Relaxed structures from a DFT study of the etch step *Ta + *OH + HF(g) + H2O(g) → *Ta-F + H2O(g) + H2O(g) (HF turning OH into H2O, with H2O as the proton's relay) on amorphous Ta2O5 with 4.7 OH per nm²

They can include metastable forms, forms that only their symmetry keeps from distorting, and reference structures, such as a clean host or a free molecule. Many lattices were held, and may come from another functional. Learned potentials proposed many of the starting structures, and made any amorphous part.

A slab (1 F, 15 H, 67 O and 24 Ta atoms), relaxed in r2SCAN+rVV10 with the first 49 atoms held:
107
Lattice="11.1278 0 0 -0.443 11.4116 0 0 0 27.5" pbc="T T F"
H 3.724 9.519 6
H 2.882 7.387 6.176
O 2.842 9.295 6.318
O 2.924 6.495 6.567
H 0.595 9.244 6.573
H 1.854 0.684 7.546
O 0.745 9.534 7.479
H 6.773 5.905 7.679
O 9.882 7.999 7.74
O 7.698 6.181 7.752
O 4.599 10.291 7.785
O 2.536 0.328 8.125
O 4.84 5.154 8.054
Ta 2.679 9.712 8.248
Ta 3.183 6.081 8.387
O 7.596 0.341 8.471
O 9.711 10.951 8.577
H 5.228 4.593 8.747
O 1.61 5.16 8.701
O 10.525 2.332 8.774
O 10.202 5.142 8.752
Ta 9.133 6.652 8.841
O 3.209 7.957 8.753
Ta 5.841 0.005 9.033
O 1.934 2.64 8.963
Ta 10.502 9.309 9.037
O 4.866 1.625 9.154
Ta 9.224 1.087 9.33
Ta 0.371 3.85 9.551
O 7.918 2.576 9.663
O 1.227 9.525 9.707
Ta 3.028 1.444 9.814
O 8.508 8.423 9.819
O 3.427 10.754 9.916
O -0.254 7.551 10.129
O 3.652 5.793 10.381
O 8.093 5.995 10.474
O 5.946 4.169 10.618
O 5.814 10.594 10.649
Ta 7.89 4.029 10.814
O 9.86 3.814 10.904
O 9.649 0.663 11.041
O 5.704 8.032 10.97
O 10.435 9.963 11.014
O 1.763 1.004 11.234
O 3.557 2.826 11.165
O 1.224 3.877 11.188
Ta 7.494 7.897 11.373
O 2.809 8.551 11.393
Ta 4.325 4.612 11.552
Ta 0.819 8.414 11.551
Ta 4.377 9.523 11.607
Ta -0.194 11.394 12.216
O 1.237 6.744 12.402
O 7.709 9.396 12.503
O 3.788 11.228 12.51
O -0.054 2.014 12.578
O 8.004 3.495 12.574
Ta 1.941 2.724 12.721
O 1.01 9.981 12.718
O 10.231 8.118 12.757
O 5.367 5.554 12.853
Ta 10.025 3.578 12.972
O 2.91 4.616 12.951
O 9.955 5.431 12.983
O 7.725 6.822 12.995
O 4.85 9.021 13.34
O 3.563 2.334 13.714
O 9.721 11.076 13.705
O 1.657 0.876 13.76
O 0.762 3.925 13.817
Ta 1.753 5.845 14.049
Ta 3.519 0.411 14.09
Ta 9.668 6.989 14.081
Ta 8.205 10.158 14.19
Ta 6.496 5.919 14.307
O 2.975 7.283 14.264
O 6.784 11.383 14.268
O 9.313 3.205 14.739
O 0.16 6.596 14.96
O 8.665 8.464 15.042
O 2.95 10.125 15.034
Ta 4.042 8.569 15.141
O 6.351 4.253 15.176
O 8.352 5.739 15.174
O 5.645 7.208 15.258
O 4.895 0.85 15.448
O 2.482 5.118 15.711
H 3.169 4.45 15.798
Ta 8.108 3.857 16.005
Ta 6.592 0.428 16.097
O 5.51 9.738 16.079
O 8.055 10.815 16.198
O 7.394 2.12 16.395
H 8.111 7.777 16.536
H 6.046 9.178 16.655
O 3.47 7.902 16.844
H 3.157 6.99 16.931
H 8.454 10.438 16.986
H 10.269 3.797 17.315
O 9.367 4.116 17.434
F 7.1 5.198 17.506
H 7.418 6.195 17.474
O 7.848 7.484 17.454
O 6.344 0.142 17.976
H 8.662 7.5 17.973
H 5.422 10.822 18.373

A slab (1 F, 15 H, 67 O and 24 Ta atoms), relaxed in r2SCAN+rVV10 with the first 49 atoms held:
107
Lattice="11.1278 0 0 -0.443 11.4116 0 0 0 27.5" pbc="T T F"
H 3.724 9.519 6
H 2.882 7.387 6.176
O 2.842 9.295 6.318
O 2.924 6.495 6.567
H 0.595 9.244 6.573
H 1.854 0.684 7.546
O 0.745 9.534 7.479
H 6.773 5.905 7.679
O 9.882 7.999 7.74
O 7.698 6.181 7.752
O 4.599 10.291 7.785
O 2.536 0.328 8.125
O 4.84 5.154 8.054
Ta 2.679 9.712 8.248
Ta 3.183 6.081 8.387
O 7.596 0.341 8.471
O 9.711 10.951 8.577
H 5.228 4.593 8.747
O 1.61 5.16 8.701
O 10.525 2.332 8.774
O 10.202 5.142 8.752
Ta 9.133 6.652 8.841
O 3.209 7.957 8.753
Ta 5.841 0.005 9.033
O 1.934 2.64 8.963
Ta 10.502 9.309 9.037
O 4.866 1.625 9.154
Ta 9.224 1.087 9.33
Ta 0.371 3.85 9.551
O 7.918 2.576 9.663
O 1.227 9.525 9.707
Ta 3.028 1.444 9.814
O 8.508 8.423 9.819
O 3.427 10.754 9.916
O -0.254 7.551 10.129
O 3.652 5.793 10.381
O 8.093 5.995 10.474
O 5.946 4.169 10.618
O 5.814 10.594 10.649
Ta 7.89 4.029 10.814
O 9.86 3.814 10.904
O 9.649 0.663 11.041
O 5.704 8.032 10.97
O 10.435 9.963 11.014
O 1.763 1.004 11.234
O 3.557 2.826 11.165
O 1.224 3.877 11.188
Ta 7.494 7.897 11.373
O 2.809 8.551 11.393
Ta 0.815 8.423 11.544
Ta 4.328 4.606 11.553
Ta 4.377 9.523 11.608
Ta -0.194 11.399 12.215
O 1.22 6.744 12.397
O 7.71 9.398 12.49
O 3.79 11.229 12.513
O -0.045 2.015 12.571
O 7.982 3.49 12.569
Ta 1.935 2.725 12.721
O 10.218 8.098 12.726
O 1.003 9.977 12.722
O 5.382 5.488 12.9
Ta 10.001 3.557 12.992
O 2.909 4.617 12.961
O 9.927 5.411 13.016
O 7.703 6.825 13.012
O 4.834 9.007 13.338
O 3.563 2.336 13.716
O 9.73 11.094 13.706
O 1.661 0.875 13.759
O 0.76 3.92 13.829
Ta 1.737 5.846 14.026
Ta 3.524 0.415 14.092
Ta 9.653 7.004 14.081
O 2.996 7.24 14.244
Ta 8.221 10.156 14.18
Ta 6.514 5.927 14.332
O 6.774 11.358 14.267
O 9.311 3.134 14.713
O 0.147 6.618 14.955
O 8.694 8.482 15.009
O 2.943 10.121 15.031
Ta 4.017 8.559 15.142
O 6.396 4.223 15.222
O 8.341 5.738 15.217
O 5.634 7.201 15.262
O 4.904 0.846 15.452
O 2.325 5.155 15.783
H 2.96 4.443 15.905
Ta 8.084 3.825 16.017
Ta 6.597 0.394 16.096
O 5.49 9.712 16.071
O 8.044 10.768 16.195
H 10.825 4.258 16.304
O 7.472 2.061 16.387
H 6.138 9.12 16.475
O 3.405 7.868 16.813
O 10.058 4.281 16.897
H 3.029 6.977 16.88
H 8.455 10.358 16.961
H 9.388 7.215 17.252
H 10.053 5.171 17.361
F 7.725 4.509 17.766
O 6.336 0.111 17.969
O 9.544 6.619 17.996
H 8.667 6.275 18.22
H 5.423 10.79 18.376

A slab (1 F, 15 H, 67 O and 24 Ta atoms), relaxed in r2SCAN+rVV10 with the first 49 atoms held:
107
Lattice="11.1278 0 0 -0.443 11.4116 0 0 0 27.5" pbc="T T F"
H 3.724 9.519 6
H 2.882 7.387 6.176
O 2.842 9.295 6.318
O 2.924 6.495 6.567
H 0.595 9.244 6.573
H 1.854 0.684 7.546
O 0.745 9.534 7.479
H 6.773 5.905 7.679
O 9.882 7.999 7.74
O 7.698 6.181 7.752
O 4.599 10.291 7.785
O 2.536 0.328 8.125
O 4.84 5.154 8.054
Ta 2.679 9.712 8.248
Ta 3.183 6.081 8.387
O 7.596 0.341 8.471
O 9.711 10.951 8.577
H 5.228 4.593 8.747
O 1.61 5.16 8.701
O 10.525 2.332 8.774
O 10.202 5.142 8.752
Ta 9.133 6.652 8.841
O 3.209 7.957 8.753
Ta 5.841 0.005 9.033
O 1.934 2.64 8.963
Ta 10.502 9.309 9.037
O 4.866 1.625 9.154
Ta 9.224 1.087 9.33
Ta 0.371 3.85 9.551
O 7.918 2.576 9.663
O 1.227 9.525 9.707
Ta 3.028 1.444 9.814
O 8.508 8.423 9.819
O 3.427 10.754 9.916
O -0.254 7.551 10.129
O 3.652 5.793 10.381
O 8.093 5.995 10.474
O 5.946 4.169 10.618
O 5.814 10.594 10.649
Ta 7.89 4.029 10.814
O 9.86 3.814 10.904
O 9.649 0.663 11.041
O 5.704 8.032 10.97
O 10.435 9.963 11.014
O 1.763 1.004 11.234
O 3.557 2.826 11.165
O 1.224 3.877 11.188
Ta 7.494 7.897 11.373
O 2.809 8.551 11.393
Ta 0.813 8.431 11.542
Ta 4.333 4.606 11.554
Ta 4.379 9.52 11.608
Ta -0.198 11.403 12.217
O 1.213 6.748 12.397
O 7.708 9.408 12.474
O 3.788 11.222 12.513
O -0.043 2.017 12.568
O 7.978 3.51 12.571
Ta 1.938 2.718 12.721
O 10.215 8.093 12.723
O 0.999 9.978 12.724
O 5.393 5.471 12.909
Ta 10.002 3.559 12.993
O 2.914 4.61 12.968
O 9.957 5.413 13.042
O 7.709 6.824 13.013
O 4.84 9.003 13.335
O 3.565 2.321 13.707
O 9.723 11.103 13.703
O 1.654 0.87 13.762
O 0.769 3.909 13.842
Ta 1.743 5.845 14.007
Ta 3.517 0.401 14.092
Ta 9.651 7.016 14.091
O 3.04 7.2 14.204
Ta 8.206 10.168 14.165
Ta 6.526 5.916 14.342
O 6.752 11.36 14.259
O 9.293 3.099 14.685
O 0.169 6.678 14.966
O 8.669 8.491 14.981
O 2.94 10.097 15.018
Ta 4.02 8.539 15.135
O 8.368 5.715 15.212
O 6.394 4.237 15.261
O 5.641 7.192 15.268
O 4.882 0.83 15.462
O 2.257 5.214 15.821
Ta 8.1 3.819 16.031
H 2.94 4.553 15.979
Ta 6.585 0.389 16.094
O 5.48 9.692 16.073
H 10.819 3.829 16.215
O 8.032 10.763 16.184
O 7.451 2.056 16.376
H 6.152 9.098 16.432
H 0.238 6.548 16.849
H 2.978 6.943 16.84
O 3.344 7.841 16.775
O 10.12 4.033 16.856
H 8.422 10.306 16.933
H 10.417 4.869 17.344
O -0.031 6.243 17.738
F 7.83 4.49 17.773
O 6.33 0.095 17.967
H 10.503 6.918 18.081
H 5.424 10.761 18.355

A slab (1 F, 15 H, 67 O and 24 Ta atoms), relaxed in r2SCAN+rVV10 with the first 49 atoms held:
107
Lattice="11.1278 0 0 -0.443 11.4116 0 0 0 27.5" pbc="T T F"
H 3.724 9.519 6
H 2.882 7.387 6.176
O 2.842 9.295 6.318
O 2.924 6.495 6.567
H 0.595 9.244 6.573
H 1.854 0.684 7.546
O 0.745 9.534 7.479
H 6.773 5.905 7.679
O 9.882 7.999 7.74
O 7.698 6.181 7.752
O 4.599 10.291 7.785
O 2.536 0.328 8.125
O 4.84 5.154 8.054
Ta 2.679 9.712 8.248
Ta 3.183 6.081 8.387
O 7.596 0.341 8.471
O 9.711 10.951 8.577
H 5.228 4.593 8.747
O 1.61 5.16 8.701
O 10.525 2.332 8.774
O 10.202 5.142 8.752
Ta 9.133 6.652 8.841
O 3.209 7.957 8.753
Ta 5.841 0.005 9.033
O 1.934 2.64 8.963
Ta 10.502 9.309 9.037
O 4.866 1.625 9.154
Ta 9.224 1.087 9.33
Ta 0.371 3.85 9.551
O 7.918 2.576 9.663
O 1.227 9.525 9.707
Ta 3.028 1.444 9.814
O 8.508 8.423 9.819
O 3.427 10.754 9.916
O -0.254 7.551 10.129
O 3.652 5.793 10.381
O 8.093 5.995 10.474
O 5.946 4.169 10.618
O 5.814 10.594 10.649
Ta 7.89 4.029 10.814
O 9.86 3.814 10.904
O 9.649 0.663 11.041
O 5.704 8.032 10.97
O 10.435 9.963 11.014
O 1.763 1.004 11.234
O 3.557 2.826 11.165
O 1.224 3.877 11.188
Ta 7.494 7.897 11.373
O 2.809 8.551 11.393
Ta 0.804 8.431 11.548
Ta 4.327 4.612 11.555
Ta 4.375 9.52 11.598
Ta -0.218 11.405 12.229
O 1.229 6.758 12.407
O 7.69 9.399 12.485
O 3.774 11.182 12.527
O -0.039 2.028 12.557
O 8.009 3.512 12.591
Ta 1.958 2.708 12.713
O 10.214 8.095 12.714
O 0.995 9.987 12.723
O 5.375 5.521 12.879
Ta 10.041 3.59 12.977
O 2.923 4.586 12.956
O 9.974 5.429 12.985
O 7.709 6.815 12.994
O 4.848 8.984 13.341
O 3.577 2.265 13.668
O 9.685 11.107 13.7
O 1.617 0.87 13.777
O 0.797 3.915 13.85
Ta 1.729 5.826 14.013
Ta 3.464 0.359 14.097
Ta 9.646 7.015 14.084
O 3.054 7.15 14.235
Ta 8.178 10.155 14.188
Ta 6.501 5.941 14.321
O 6.688 11.316 14.263
O 9.402 3.159 14.749
O 0.144 6.643 14.925
O 8.659 8.474 14.966
O 2.876 10.023 14.977
Ta 4.033 8.531 15.091
O 8.34 5.666 15.153
O 6.279 4.281 15.264
O 5.673 7.224 15.273
O 4.775 0.771 15.5
O 2.36 5.293 15.825
Ta 8.009 3.739 15.87
Ta 6.497 0.309 16.094
O 5.377 9.681 16.119
O 7.955 10.684 16.198
O 7.344 2.021 16.252
H 1.903 4.61 16.325
H 2.957 6.852 16.638
O 3.423 7.708 16.788
H 5.945 9.2 16.765
H 8.169 10.063 16.906
O 8.523 4.25 17.617
H 8.91 5.1 17.849
H 4.428 7.356 17.884
O 6.393 0.079 17.972
F 6.801 8.764 18.13
H 5.469 6.236 18.305
H 6.108 7.982 18.367
H 6.12 10.699 18.497
O 5.169 7.118 18.554

A slab (1 F, 15 H, 67 O and 24 Ta atoms), relaxed in r2SCAN+rVV10 with the first 49 atoms held:
107
Lattice="11.1278 0 0 -0.443 11.4116 0 0 0 27.5" pbc="T T F"
H 3.724 9.519 6
H 2.882 7.387 6.176
O 2.842 9.295 6.318
O 2.924 6.495 6.567
H 0.595 9.244 6.573
H 1.854 0.684 7.546
O 0.745 9.534 7.479
H 6.773 5.905 7.679
O 9.882 7.999 7.74
O 7.698 6.181 7.752
O 4.599 10.291 7.785
O 2.536 0.328 8.125
O 4.84 5.154 8.054
Ta 2.679 9.712 8.248
Ta 3.183 6.081 8.387
O 7.596 0.341 8.471
O 9.711 10.951 8.577
H 5.228 4.593 8.747
O 1.61 5.16 8.701
O 10.525 2.332 8.774
O 10.202 5.142 8.752
Ta 9.133 6.652 8.841
O 3.209 7.957 8.753
Ta 5.841 0.005 9.033
O 1.934 2.64 8.963
Ta 10.502 9.309 9.037
O 4.866 1.625 9.154
Ta 9.224 1.087 9.33
Ta 0.371 3.85 9.551
O 7.918 2.576 9.663
O 1.227 9.525 9.707
Ta 3.028 1.444 9.814
O 8.508 8.423 9.819
O 3.427 10.754 9.916
O -0.254 7.551 10.129
O 3.652 5.793 10.381
O 8.093 5.995 10.474
O 5.946 4.169 10.618
O 5.814 10.594 10.649
Ta 7.89 4.029 10.814
O 9.86 3.814 10.904
O 9.649 0.663 11.041
O 5.704 8.032 10.97
O 10.435 9.963 11.014
O 1.763 1.004 11.234
O 3.557 2.826 11.165
O 1.224 3.877 11.188
Ta 7.494 7.897 11.373
O 2.809 8.551 11.393
Ta 0.81 8.437 11.541
Ta 4.33 4.611 11.554
Ta 4.379 9.514 11.611
Ta -0.215 11.408 12.223
O 1.218 6.76 12.407
O 7.696 9.41 12.47
O 3.771 11.204 12.515
O -0.048 2.031 12.558
O 8.008 3.516 12.594
Ta 1.947 2.709 12.71
O 10.194 8.096 12.696
O 0.988 9.981 12.728
O 5.378 5.505 12.894
Ta 10.03 3.586 12.995
O 2.92 4.602 12.957
O 9.992 5.431 13.005
O 7.701 6.82 12.996
O 4.815 8.987 13.345
O 3.557 2.287 13.693
O 9.688 11.117 13.695
O 1.618 0.868 13.762
O 0.8 3.909 13.847
Ta 1.734 5.828 14.001
Ta 3.47 0.368 14.087
Ta 9.629 7.027 14.069
Ta 8.178 10.167 14.168
O 6.682 11.304 14.249
Ta 6.485 5.952 14.344
O 3.033 7.154 14.258
O 9.409 3.181 14.766
O 0.145 6.703 14.939
O 8.651 8.489 14.964
O 2.883 10.062 15.011
O 8.338 5.689 15.141
Ta 4.001 8.537 15.149
O 6.275 4.332 15.335
O 5.665 7.267 15.266
O 4.805 0.788 15.471
O 2.278 5.224 15.836
Ta 8.031 3.789 15.913
H 2.212 4.287 16.046
Ta 6.517 0.355 16.086
O 5.412 9.7 16.132
O 7.353 2.039 16.238
O 7.983 10.755 16.179
H 6.054 9.105 16.541
H 0.329 6.774 16.643
H 3.116 6.879 16.847
O 3.402 7.805 16.803
H 8.39 10.321 16.935
O 8.61 4.234 17.598
O 0.435 6.665 17.617
H 1.066 5.937 17.68
O 6.322 0.158 17.975
H 8.891 5.061 18.089
H 10.353 6.475 18.259
H 5.451 10.862 18.463
F 9.441 6.342 18.691

A slab (1 F, 15 H, 67 O and 24 Ta atoms), relaxed in r2SCAN+rVV10 with the first 49 atoms held:
107
Lattice="11.1278 0 0 -0.443 11.4116 0 0 0 27.5" pbc="T T F"
H 3.724 9.519 6
H 2.882 7.387 6.176
O 2.842 9.295 6.318
O 2.924 6.495 6.567
H 0.595 9.244 6.573
H 1.854 0.684 7.546
O 0.745 9.534 7.479
H 6.773 5.905 7.679
O 9.882 7.999 7.74
O 7.698 6.181 7.752
O 4.599 10.291 7.785
O 2.536 0.328 8.125
O 4.84 5.154 8.054
Ta 2.679 9.712 8.248
Ta 3.183 6.081 8.387
O 7.596 0.341 8.471
O 9.711 10.951 8.577
H 5.228 4.593 8.747
O 1.61 5.16 8.701
O 10.525 2.332 8.774
O 10.202 5.142 8.752
Ta 9.133 6.652 8.841
O 3.209 7.957 8.753
Ta 5.841 0.005 9.033
O 1.934 2.64 8.963
Ta 10.502 9.309 9.037
O 4.866 1.625 9.154
Ta 9.224 1.087 9.33
Ta 0.371 3.85 9.551
O 7.918 2.576 9.663
O 1.227 9.525 9.707
Ta 3.028 1.444 9.814
O 8.508 8.423 9.819
O 3.427 10.754 9.916
O -0.254 7.551 10.129
O 3.652 5.793 10.381
O 8.093 5.995 10.474
O 5.946 4.169 10.618
O 5.814 10.594 10.649
Ta 7.89 4.029 10.814
O 9.86 3.814 10.904
O 9.649 0.663 11.041
O 5.704 8.032 10.97
O 10.435 9.963 11.014
O 1.763 1.004 11.234
O 3.557 2.826 11.165
O 1.224 3.877 11.188
Ta 7.494 7.897 11.373
O 2.809 8.551 11.393
Ta 4.319 4.609 11.556
Ta 0.802 8.417 11.56
Ta 4.371 9.52 11.579
Ta -0.209 11.401 12.224
O 1.255 6.779 12.455
O 7.688 9.397 12.486
O 3.794 11.182 12.52
O -0.038 2.027 12.562
O 8.008 3.511 12.59
Ta 1.954 2.718 12.715
O 10.21 8.089 12.72
O 0.999 9.983 12.722
O 5.371 5.511 12.882
Ta 10.034 3.587 12.976
O 2.91 4.606 12.954
O 9.965 5.426 13.004
O 7.702 6.807 12.999
O 4.844 8.964 13.326
O 3.589 2.29 13.662
O 9.703 11.105 13.698
O 1.643 0.879 13.773
O 0.787 3.911 13.851
Ta 3.499 0.388 14.087
Ta 1.721 5.813 14.077
Ta 9.633 7.021 14.095
Ta 8.178 10.183 14.183
O 6.737 11.388 14.242
Ta 6.504 5.906 14.321
O 3.014 7.159 14.401
O 9.39 3.155 14.753
O 0.127 6.638 14.948
O 8.642 8.483 14.965
O 2.917 10.054 14.979
Ta 4.073 8.566 15.075
O 6.315 4.233 15.247
O 8.335 5.682 15.186
O 5.66 7.175 15.281
O 4.836 0.794 15.459
O 2.337 5.156 15.822
Ta 8.036 3.735 15.908
O 5.506 9.68 15.992
Ta 6.538 0.328 16.109
H 2.02 4.336 16.211
O 7.994 10.724 16.197
O 7.39 2.022 16.365
H 6.118 9.153 16.576
O 3.562 7.972 16.94
H 8.147 10.053 16.88
H 3.173 7.087 17.012
H 7.209 7.556 17.153
O 8.605 4.273 17.625
O 7.163 8.387 17.641
H 9.058 5.082 17.879
O 5.79 11.406 17.942
H 4.21 8.451 18.032
H 6.436 8.302 18.289
H 5.413 10.628 18.387
F 4.805 8.851 18.781

A slab (1 F, 15 H, 67 O and 24 Ta atoms), relaxed in r2SCAN+rVV10 with the first 49 atoms held:
107
Lattice="11.1278 0 0 -0.443 11.4116 0 0 0 27.5" pbc="T T F"
H 3.724 9.519 6
H 2.882 7.387 6.176
O 2.842 9.295 6.318
O 2.924 6.495 6.567
H 0.595 9.244 6.573
H 1.854 0.684 7.546
O 0.745 9.534 7.479
H 6.773 5.905 7.679
O 9.882 7.999 7.74
O 7.698 6.181 7.752
O 4.599 10.291 7.785
O 2.536 0.328 8.125
O 4.84 5.154 8.054
Ta 2.679 9.712 8.248
Ta 3.183 6.081 8.387
O 7.596 0.341 8.471
O 9.711 10.951 8.577
H 5.228 4.593 8.747
O 1.61 5.16 8.701
O 10.525 2.332 8.774
O 10.202 5.142 8.752
Ta 9.133 6.652 8.841
O 3.209 7.957 8.753
Ta 5.841 0.005 9.033
O 1.934 2.64 8.963
Ta 10.502 9.309 9.037
O 4.866 1.625 9.154
Ta 9.224 1.087 9.33
Ta 0.371 3.85 9.551
O 7.918 2.576 9.663
O 1.227 9.525 9.707
Ta 3.028 1.444 9.814
O 8.508 8.423 9.819
O 3.427 10.754 9.916
O -0.254 7.551 10.129
O 3.652 5.793 10.381
O 8.093 5.995 10.474
O 5.946 4.169 10.618
O 5.814 10.594 10.649
Ta 7.89 4.029 10.814
O 9.86 3.814 10.904
O 9.649 0.663 11.041
O 5.704 8.032 10.97
O 10.435 9.963 11.014
O 1.763 1.004 11.234
O 3.557 2.826 11.165
O 1.224 3.877 11.188
Ta 7.494 7.897 11.373
O 2.809 8.551 11.393
Ta 4.319 4.61 11.555
Ta 0.803 8.418 11.56
Ta 4.371 9.521 11.58
Ta -0.208 11.403 12.222
O 1.254 6.776 12.45
O 7.693 9.397 12.484
O 3.788 11.185 12.516
O -0.038 2.029 12.558
O 8.006 3.51 12.591
Ta 1.953 2.719 12.715
O 10.213 8.089 12.724
O 1 9.985 12.722
O 5.366 5.526 12.873
Ta 10.033 3.585 12.981
O 2.911 4.605 12.953
O 9.959 5.424 13.007
O 7.702 6.811 13
O 4.845 8.974 13.327
O 3.586 2.288 13.664
O 9.704 11.107 13.696
O 1.637 0.88 13.774
O 0.787 3.914 13.85
Ta 3.491 0.384 14.083
Ta 1.723 5.814 14.073
Ta 9.635 7.02 14.097
Ta 8.183 10.18 14.182
O 6.731 11.375 14.229
Ta 6.494 5.916 14.316
O 3.011 7.169 14.387
O 9.399 3.145 14.758
O 0.13 6.635 14.943
O 8.643 8.482 14.967
O 2.916 10.057 14.985
Ta 4.069 8.566 15.077
O 6.294 4.236 15.231
O 8.326 5.677 15.184
O 5.646 7.18 15.273
O 4.83 0.79 15.457
O 2.355 5.169 15.817
Ta 8.021 3.748 15.883
O 5.511 9.675 15.998
Ta 6.535 0.323 16.089
H 2.015 4.367 16.225
O 8 10.737 16.19
O 7.382 2.025 16.326
H 6.136 9.134 16.555
O 3.559 7.969 16.939
H 8.137 10.065 16.878
H 3.174 7.082 17.006
H 7.484 7.602 17.341
O 8.526 4.285 17.628
O 7.222 8.472 17.665
O 6.252 0.014 17.937
H 4.237 8.436 18.028
H 6.506 8.345 18.318
H 8.521 3.717 18.404
H 5.448 10.643 18.383
F 4.835 8.83 18.774

A slab (1 F, 15 H, 67 O and 24 Ta atoms), relaxed in r2SCAN+rVV10 with the first 49 atoms held:
107
Lattice="11.1278 0 0 -0.443 11.4116 0 0 0 27.5" pbc="T T F"
H 3.724 9.519 6
H 2.882 7.387 6.176
O 2.842 9.295 6.318
O 2.924 6.495 6.567
H 0.595 9.244 6.573
H 1.854 0.684 7.546
O 0.745 9.534 7.479
H 6.773 5.905 7.679
O 9.882 7.999 7.74
O 7.698 6.181 7.752
O 4.599 10.291 7.785
O 2.536 0.328 8.125
O 4.84 5.154 8.054
Ta 2.679 9.712 8.248
Ta 3.183 6.081 8.387
O 7.596 0.341 8.471
O 9.711 10.951 8.577
H 5.228 4.593 8.747
O 1.61 5.16 8.701
O 10.525 2.332 8.774
O 10.202 5.142 8.752
Ta 9.133 6.652 8.841
O 3.209 7.957 8.753
Ta 5.841 0.005 9.033
O 1.934 2.64 8.963
Ta 10.502 9.309 9.037
O 4.866 1.625 9.154
Ta 9.224 1.087 9.33
Ta 0.371 3.85 9.551
O 7.918 2.576 9.663
O 1.227 9.525 9.707
Ta 3.028 1.444 9.814
O 8.508 8.423 9.819
O 3.427 10.754 9.916
O -0.254 7.551 10.129
O 3.652 5.793 10.381
O 8.093 5.995 10.474
O 5.946 4.169 10.618
O 5.814 10.594 10.649
Ta 7.89 4.029 10.814
O 9.86 3.814 10.904
O 9.649 0.663 11.041
O 5.704 8.032 10.97
O 10.435 9.963 11.014
O 1.763 1.004 11.234
O 3.557 2.826 11.165
O 1.224 3.877 11.188
Ta 7.494 7.897 11.373
O 2.809 8.551 11.393
Ta 0.811 8.441 11.542
Ta 4.33 4.612 11.557
Ta 4.378 9.51 11.62
Ta -0.208 11.409 12.217
O 1.247 6.778 12.434
O 7.692 9.414 12.47
O 3.798 11.216 12.51
O -0.048 2.025 12.56
O 8.009 3.514 12.591
Ta 1.952 2.708 12.708
O 10.2 8.093 12.697
O 0.995 9.984 12.723
O 5.375 5.493 12.91
Ta 10.032 3.59 12.98
O 2.913 4.617 12.951
O 9.99 5.435 13.006
O 7.688 6.827 13.006
O 4.77 8.956 13.353
O 3.565 2.31 13.689
O 9.713 11.11 13.696
O 1.641 0.874 13.757
O 0.788 3.904 13.829
Ta 1.719 5.816 14.015
Ta 3.501 0.385 14.082
Ta 9.628 7.034 14.078
Ta 8.188 10.185 14.158
O 6.738 11.379 14.231
Ta 6.478 5.947 14.362
O 2.989 7.118 14.465
O 9.408 3.194 14.764
O 0.136 6.7 14.949
O 8.65 8.504 14.967
O 2.912 10.079 14.977
O 8.344 5.707 15.146
Ta 4.019 8.548 15.212
O 5.634 7.236 15.31
O 6.306 4.333 15.356
O 4.846 0.806 15.455
O 2.183 5.015 15.817
Ta 8.077 3.813 15.94
H 1.951 4.088 15.94
O 5.528 9.709 16.027
Ta 6.561 0.39 16.075
O 8.03 10.798 16.167
O 7.381 2.071 16.297
H 6.168 9.123 16.452
H 0.643 7.035 16.77
H 8.419 10.348 16.923
H 1.589 5.884 17.02
O 3.422 8.15 16.956
H 2.704 7.649 17.379
O 1.121 6.63 17.519
O 8.699 4.281 17.603
O 6.321 0.113 17.948
H 9.33 4.882 18.086
H 0.04 6.131 18.305
H 5.426 10.797 18.384
F 10.345 5.821 18.797
